Simulation summary

| compound | space group | system | theory | remark | result |
|---|---|---|---|---|---|
| ZrTiSe2Te2 | - | scandium substituting for zirconium in a sheet, 1 in 12 | HSE06 hybrid DFT | doubtful | net μ_spin per cell 0.999 Bohr magnetons |
| VW3Cr4 | P4/mmm | - | DFT (PBEsol) | - | formation energy -0.01 eV per atom |
| LaYAgZn | F-43m | (110) facet, 10.3 Å film | HSE06 hybrid DFT | - | density of states N(E) averaged over approximately E_F ± 0.2 eV 0.657 states/eV per atom |
| AgSCO3F3 | R-3 | - | r2SCAN+D3(BJ) | - | directionally averaged hole effective mass (harmonic mean) 2.631 m₀ |
| La7Ir3 | P63mc | neutral native iridium interstitial, 40-atom cell | OFR2 | - | density of states N(E) averaged over approximately E_F ± 0.4 eV 1.027 states/eV per atom |
| Al5P2As2Sb | R3m | (11-20) facet, 4.0 Å film | HSE12 | - | calculated band gap 2.86 eV |
| BeIn2SiN4 | I-42m | - | SevenNet-0 (machine-learned potential) | - | mean atomic volume 12.0 A^3/atom |
| Rb2HOBr | P21/m | (010) facet, 8.8 Å film | PBEsol+D3(BJ) | doubtful: it includes the strain energy of another functional's geometry | E_surf 0.35 J/m^2 |
| RbCeSe2 | R-3m | (11-20) facet, 4.3 Å film | HSE06 hybrid DFT | - | CBM depth below vacuum 1.88 eV |
| HfTiNi2Ge4 | P4mm | Zr substituting for Hf, 1 in 4 | DFT (PBEsol) | - | density of states N(E) averaged over approximately E_F ± 0.4 eV 0.658 states/eV per atom |
| α-MoO3 | Pnma | Ge substituting for O (site 1 of 3), 8.33% Ge | DD-r2SCANH | - | calculated electronic gap between occupied and empty levels 0.000 eV |
| Mo2CSi | P-6m2 | neutral interstitial hydrogen atom, 36-atom cell, from the pure elements | MACE-MPA-0 (machine-learned potential) | doubtful: it relaxed to a cell whose proportions differ from the given one's by over 8% | E_form 0.07 eV |
| YAlGe | I4/mmm | La substituting for Y, 1 in 10 | r2SCAN+SOC | doubtful: it includes the strain energy of another functional's geometry | ΔE_sub 0.27 eV |
| CuAl6 | R-3 | - | WC | - | mean atomic volume 15.5 A^3/atom |
| NbS2Br2 | C2/m | - | r2SCAN+rVV10 | - | calculated minimum direct band gap 1.708 eV |
| Ca3Ti5SbO12 | Cm | middle pair | PET-OMAD-S (machine-learned potential) | doubtful | binding energy E_b of the defect pair (negative for attraction) 0.436 eV |
| NaAcFeH6 | P3m1 | neutral native hydrogen interstitial, 27-atom cell | rSCAN | - | net μ_spin per cell 1 Bohr magnetons; maximum site-projected spin moment 0.428 Bohr magnetons |
| Ba2MgSn2 | C2/m | - | OFR2 | - | calculated band gap 0.00 eV |
| Hf2Ti3VN6 | Pm | neutral hafnium antisite on the titanium site (site 2 of 3), 24-atom cell, from the pure elements | MACE-MPA-0 (machine-learned potential) | - | E_form -0.03 eV |
| HfCrN | P4/nmm | (100) facet, 4.6 Å film | DFT (PBEsol) | doubtful | average distance from each atom to its closest neighbor 2.031 Å; film thickness t from the outermost nuclear positions 3.097 Å; minimum atomic pair distance r_min 1.967 Å |
| GaAl5P3Sb3 | Pmm2 | neutral phosphorus antisite on the aluminum site (next to 4 P), 24-atom cell, from the pure elements | DFT-LDA | doubtful: it includes the strain energy of another functional's geometry | E_form 2.68 eV |
| CaTaNO2 | I4/mcm | (100) surface, 5.4 Å film | HSE06 hybrid DFT | - | VBM depth below vacuum 5.78 eV |
| Ti6MoCo5 | Cmmm | (010) surface, 12.5 Å film | HSE06 hybrid DFT | - | WF 4.41 eV |
| Ga4GeSb2Te | I-42m | (100) facet, 6.0 Å film | r2SCAN meta-GGA | - | calculated band gap 0.25 eV |
| La3Al2Sn2 | Immm | - | MACE-MPA-0 (machine-learned potential) | - | formation energy -0.67 eV per atom |
| chalcopyrite AISe | - | bismuth substituting for silver, 1 in 8 | DFT (PBEsol) | - | ΔE_sub 1.82 eV |
| MoWS2Se2 | P2/m | - | PBEsol+DMFT | - | long-time d-shell moment in the paramagnet (maximum over sites) 0.000 Bohr magnetons; highest instantaneous on-site magnetic moment of the d electrons 1.728 Bohr magnetons |
| BaAs3 | P21/c | (001) facet, 8.5 Å film | r2SCAN meta-GGA | - | average distance from each atom to its closest neighbor 2.653 Å; film thickness t from the outermost nuclear positions 7.689 Å; minimum atomic pair distance r_min 2.407 Å |
| KGaPo2 | I4/mcm | (101) facet, 8.2 Å film | HSE06 hybrid DFT | - | CBM depth below vacuum 3.20 eV |
| SrCu2SiS4 | I-42m | (100) facet, 12.3 Å film | r2SCAN meta-GGA | - | VBM depth below vacuum 4.91 eV |
| FrLuSe2 | R-3m | (11-20) facet, 8.2 Å film | PET-MAD-S 1.6+D3(BJ) (machine-learned potential) | - | E_surf 0.55 J/m^2 |
| GdCuO2 | R-3m | (11-20) facet, 7.2 Å film | HISS | - | net spin moment 1.75 μB per atom |